Calculated properties

ωB97M-V/C-PCM//B3LYP-D4 run on hydrolysis of the Si–Ge bond in the SiGe cluster model SiH2(GeH3)-GeH3 by H2O in aqueous solution, direct mechanism in pure water, no adduct, 2 extra explicit H2O (remark: this method missed its lab check; rough, as its top isn't a saddle; ωB97M-V's barriers for Ge and SiGe are far above those from measured etch rates) finished: Gibbs energy of activation at 25 °C taken as the largest increase from the reactants or any preceding minimum = 146.1 kJ/mol, base-10 logarithm of the per-bond Eyring rate (s⁻¹) in neat water at 25 °C = -12.8
r2SCAN+rVV10 on rescaled r2SCAN geometries run on Ru2Al3 (space group I4/mmm, #139), Br trapped at a vacancy of Al, most favorable of the nonequivalent Al sites, Br surrounded by 5 Ru and 5 Al, counting the cost of creating the vacancy, Br supplied by HBr with H2 evolution, Al chemical potential from its elemental phase (remark: not checked against measurements) finished: dissolution energy neglecting zero-point vibrations = 3.83 eV, dissolution energy with r2SCAN zero-point correction = 3.84 eV
DFT-r2SCAN run on β-gallia (space group C2/m, #12), Zn incorporated on the Ga sublattice complexed with Fe incorporated on the Ga sublattice, energetically preferred configuration in each charge state (remark: not checked against measurements) finished: relaxation volume of the defect with charge 0 = 1.3 Å3
r2SCAN on r2SCAN+rVV10 geometries run on O-covered Ir(111) (0.25 ML, fcc sites, 2×2), O atom (bonded to N) of intact adsorbed Co(CO)3(NO), 0.98 nm⁻² coverage (remark: partly dissociated, with a bond stretched by over 18%; at best metastable, as a reacted form is lower) finished: net Bader charge of the oxygen atom in the ground state = -0.43 e, Q_Bader of O (final state, incl. core-hole charge) = -0.46 e, adsorbate Bader electron gain in the core-hole state (overstates charge transfer) = 0.99
DFT-HSE06 run on germanium, substitutional S impurity complexed with a substitutional C impurity, M_tot = 1 μ_B at q = +1, M_tot = 0 μ_B at q = 0 finished: (0/+1) thermodynamic transition level above the valence band edge = 0.25 eV, (0/+1) thermodynamic transition level below the conduction band edge = 0.54 eV
PBE0-D3(BJ)/SMD//B3LYP-D4 run on Mo-O bond breaking by HF(aq) plus H3O⁺(aq) in MoO3 modeled as a MoO2(OH)-OMoO2OH cluster, 3 extra explicit H2O, [preassociated etchant] = 1 M, via initial coordination of the entering group to the metal (remark: this method missed its lab check; includes the metal's uptake of water; the metal may hold too few waters; forms with a further bridge, which can be much lower, were left out) finished: Gibbs free energy of the reactant complex relative to the separated reactants at 25 °C = 43.4 kJ/mol, ΔG‡(TS1) vs. separated reactants (Mo–F formation, 25 °C) = 33.3 kJ/mol, ΔG of the first intermediate (bond unbroken, new non-aqua ligand on the metal) vs. separated reactants at 25 °C = 7.1 kJ/mol, ΔG(IM2) relative to isolated reactants (bond unbroken, new metal-bound group other than H₂O, T = 25 °C) = 36.6 kJ/mol, ΔG of the product complex vs. separated reactants (25 °C) = 26.8 kJ/mol
PBEsol ΔSCF on r2SCAN geometries run on elemental silicon, Na interstitial complexed with a substitutional Pt impurity, charge +1, atom: Si with 3 Si at 2.30 to 2.51 Å, 1 Pt at 2.39 Å and 1 Na at 2.58 Å, 2.4 Å from the defect (remark: such values missed their lab check; the ground state's spin is unsure; one k-point can split like atoms by about 0.3 eV; the frozen core may make Si's shifts 10 to 20% too large; less sure, as charge may have moved towards the hole) finished: Si 2p core-level shift (CLS) referenced to the ideal bulk crystal = 0.37 eV
DFT-HSE06 run on O vacancy with added NH near the interface of amorphous La2O3 on amorphous SiO2, 0.5 Å deep in a-La2O3, measured from interface 1 (remark: one site in one model; this method missed its lab check) finished: 17O isotropic hyperfine interaction at the main spin-bearing atom, charge state +1 = -79.4 MHz
HSE06 (partly with r2SCAN force constants) + T-matrix and Boltzmann transport run on wurtzite InN (space group P63mc), Ti on In's site, charge +1, no free-carrier scattering, 1e20 defects/cm³, averaged over directions (remark: the same calculation in r2SCAN missed its lab check on dopants that give free carriers; the defect's scattering is probably a little low; from a small supercell, whose images affect the defect strongly) finished: κph at T = 200 K = 113 W m-1 K-1, κph at T = 400 K = 56.5 W m-1 K-1, κph at T = 600 K = 38.1 W m-1 K-1
DD-PBE0 on HSE06 geometries run on ordered Hf0.5Zr0.5O2 (space group Pc, #7), N incorporated on the O sublattice complexed with Al incorporated on the Hf sublattice, polar orthorhombic phase, Hf and Zr in alternate (001) planes, charge +3, spin 1/2, on the O site with 2 Hf and 1 Zr at a mean 2.11 Å, about C1 symmetry, nucleus: O with 1 N at 1.32 Å, 1 Hf at 2.16 Å and 1 Zr at 2.54 Å, 1.32 Å from the atom with the most spin finished: ¹⁷O isotropic hyperfine coupling constant = -21.2 MHz, ¹⁷O dipolar hyperfine coupling T (A∥ = a_iso + 2T) = -41.0 MHz, quadrupolar coupling constant χ of oxygen-17 = -11.5 MHz, site spin magnetisation (Voronoi-cell integration) = 0.226 electrons
r2SCAN ΔSCF on r2SCAN+rVV10 geometries run on hydroxylated α-Al2O3(0001), with 15.3 bridging OH per nm², C atom (bonded to O and 2 C; one of 6 alike) of intact adsorbed In(acac)3, coverage 0.73 per nm² (remark: its lab check passed, but had no case like this; less sure, as electrons probably drifted into a level that the hole pulls down) finished: C 1s core ionization energy (relative to the vacuum level of the surface with no adsorbate, calibrated using one experimental peak) = 291.36 eV
r2SCAN ΔSCF on HSE06 geometries run on amorphous HfO2 on an amorphous InGaZn4O7 substrate, O atom (bonded to 3 Zn at 1.91 to 2.21 Å and 1 In at 2.17 Å; 3.7 Å from the defect's centre; 2.8 Å into the amorphous InGaZn4O7 from the interface) at an O vacancy with added 2 H (charge +2; 1.4 Å into the amorphous InGaZn4O7 from the interface) in a stack (remark: atoms' shifts narrowly missed their lab check; one small model of the interface; includes a wider rearrangement of the stack; atoms move off their sites) finished: oxygen 1s binding energy minus its average over the interior of the amorphous InGaZn4O7 lacking the defect = -0.36 eV
r2SCAN on r2SCAN+rVV10 geometries run on clean Pt(111) surface, F atom (bonded to Pt of the surface; F-surface Pt 1.95 Å) of reacted ClF3 (split into ClF (on Pt) and 2 × F (on Pt)), 0.94 nm⁻² coverage (remark: other products may be lower) finished: net Bader charge of the fluorine atom in the ground state = -0.55 e, Q_Bader of F (final state, incl. core-hole charge) = 0.01 e, adsorbate Bader electron gain in the core-hole state (overstates charge transfer) = 0.51
HSE06 (partly with r2SCAN force constants) + T-matrix and Boltzmann transport run on 3C-SiC (space group F-43m), Co on C's site, charge +2, 1 unpaired electron, Co relaxed off the site, like an interstitial beside a vacancy, no free-carrier scattering (remark: the same calculation in r2SCAN missed its lab check on dopants that give free carriers; the defect's scattering is probably a little low; leaves out scattering by the defect's spin or reorientation; may not be converged in the phonon mesh; rough, as it's largely extrapolated to long waves; from a small supercell, whose images affect the defect strongly; rough, as a distortion around the defect is nearly unstable) finished: lattice thermal conductivity (LTC) with 1 × 10^21 defects/cm^3 at T = 300 K = 43.7 W m-1 K-1
RPBE//r2SCAN+rVV10 run on rearranged configuration of a-SiO2 with surface OH after HCl adsorption at 0.7 molecules/nm², reaction HCl(g) → HCl(surface, split or whole), surface area of 1.45 nm² per cell (remark: not checked against measurements; a rebuilt layer, which a real surface needn't reach; one patch of a glass that a learned potential made) finished: mean ΔE_rxn from zero up to this coverage = -0.39 eV
RPBE//rev-vdW-DF2 run on elementary step Rh(acac)3* → Rh(CH3C(O)CHC(CH2)O)(acac)2* + H* on Rh(111) with 15.9 Zn nm⁻² preadsorbed, 1.57 nm² cell, acac: acetylacetonate (remark: the reactant is unbound in this method, so this means little) finished: reaction barrier measured from the adsorbed reactant = 3.26 eV